WFeLaCaO₆ (space group No. 7), transition: Curie by HSE06 fit to orders => mean-field estimate of the Curie point from Jij fitted to HSE06 spin-configuration energies 202 K, HSE06 Weiss constant from a fit to ordered spin states -107 K, magnon bandwidth from HSE06 energy mapping 107 meV, spin-wave stiffness constant from a fit to HSE06 energies of magnetic configurations 158 meV Å²
Ni₇O₈ (space group No. 225), (2 1 1) surface plane by r2SCAN meta-GGA => surface formation energy 1.94 J/m^2
Ca₃Si₂P₄ (space group No. 14) by diffusion Monte Carlo on cohesion (with LDA's fixed nodes) => diffusion Monte Carlo cohesive energy 4.10 eV atom⁻¹
InAuSe₂ (space group No. 121) by HSE06 hybrid DFT => enthalpy of formation -0.47 eV atom⁻¹
Sn₂In₃Au₄Sb (space group No. 156) by DFT (PBEsol) => bulk modulus B0 82 GPa
InGeSe (space group R-3m) by r²SCAN+rVV10 => average volume per atom 27.3 Å^3/atom
Y₆Sb₅Te (space group No. 12) by r2SCAN meta-GGA => magnetization M 0.00 Bohr magnetons per atom
MnCeBa₂O₅ (space group No. 62) by r²SCAN+U => magnetization M 0.00 Bohr magnetons per atom
BiAsTeSe2 (space group R3m) by AMSET (on r²SCAN's bands) => μn in the cell 192.5 cm2/V·s, hole mobility μp in the solar cell 17.4 cm2/V·s
Mo₄Lu₂O₁₅ (space group No. 14) by r2SCAN meta-GGA => average volume per atom 15.4 Å^3/atom
SnLiF₅ (space group No. 15) by r2SCAN meta-GGA => average volume per atom 14.2 Å^3/atom
TiRh8 (space group I4/mmm) by r2SCAN meta-GGA => calculated density 11.60 g/cm³, E_compound − E_competing phases 41 meV/atom, E_coh per atom 5.63 eV atom⁻¹, DOS at EF 1.06 per eV per atom